Simulation summary

RPBE on rescaled r2SCAN geometries predicts that a suspended (111)-oriented film, 0.87 nm in thickness, of TiSi$_{2}$ in Fddd, orthorhombic (a<b<c axis convention, 14 atomic layers, both sides ending in Si with the cut 0.28 Å above the next Si layer, ordered layer of adsorbed H (4.4 atoms/nm²) on the top surface, evaluated at 300 K for current along [10$\bar{1}$]) (remark: not checked against measurements) has a ballistic conductance per width of 3.86 G₀/nm, a ballistic conductance per cross-sectional area of 0.341 ×10¹⁵ S/m², a ratio to the bulk's ballistic conductance per area of 0.592 and a ratio to the bulk's conductivity (at the same constant relaxation time) of 0.362.

PBEsol on rescaled r2SCAN geometries predicts that a free-standing 0.56 nm thick (100) film of PdSi in Pnma (8 atomic layers, both faces Si-terminated and cut 0.97 Å above the next Pd layer, 300 K, current along [001]) (remark: not checked against measurements) has a ballistic conductance per width (Fermi level shifted by -0.2 eV) of 4.31 G₀/nm, a ballistic conductance per width (Fermi level shifted by -0.1 eV) of 3.61 G₀/nm, a ballistic conductance per width (Fermi level shifted by +0.1 eV) of 2.34 G₀/nm and a ballistic conductance per width (Fermi level shifted by +0.2 eV) of 2.36 G₀/nm.

DFT (r2SCAN) predicts that a suspended (001)-oriented film, 1.14 nm in thickness, of TaP in I4$_{1}$md, tetragonal (8 atomic planes, different top and bottom terminations (top: Ta), ordered array of 9 H adatoms per nm² on the upper surface, at 300 K, current flow in the poorer-conducting in-plane ⟨100⟩ direction) (remark: not checked against measurements) has a ballistic conductance per width of 4.32 G₀/nm, a ballistic conductance per cross-sectional area of 0.294 ×10¹⁵ S/m², a ratio to the bulk's ballistic conductance per area of 5.75 and a ratio to the bulk's conductivity (at the same constant relaxation time) of 3.17.